Computed values

crystal; symmetry; case; theory; electron effective mass [m_e]
AgAl2CuSe4; Pc; 2 + 2 superlattice; DFT (PBE); 0.12
ordered Cd0.75Zn0.25S0.5Se0.5; Pm; -; mBJ; 0.22